DFT results

In the lab, GaSe (P-6m2) shows a size of the birefringence of 0.34. In the lab, GaSe (phase not stated) shows a refractive index of 3 (at 514 nm). GaSe (Pnnm) was studied in r2SCAN with independent particles and HSE06's gap, at long wavelengths, where its Δn(ω→0) in the IPA equals 0.609 and its long-wavelength refractive index (IPA) equals 3.21.